Zr2Ti4TaMoGe4 in I4mm | optB88-vdW | density of states within about 0.4 eV of the Fermi level: 0.750 states/eV per atom
Y2IrNiAl in Imm2, neutral Y vacancy, 30-atom cell | HISS | density of states within about 0.4 eV of the Fermi level: 0.466 states/eV per atom